ωB97X-D3(BJ) run on gaseous ScHEt2⁻, doublet, rearranged, anion of: diethylhydridoscandium finished: Hirshfeld atomic charge of Sc = 0.06 e, spin population (Hirshfeld) of the scandium atom = 0.92
ωB97X-D3(BJ) run on gaseous Sc(OH)2, name: dihydroxoscandium finished: Hirshfeld atomic charge of Sc = 0.56 e, Hirshfeld q(OH) per ligand = -0.28 e, spin population (Hirshfeld) of the scandium atom = 0.96, ρ_spin per OH ligand (Hirshfeld) = 0.02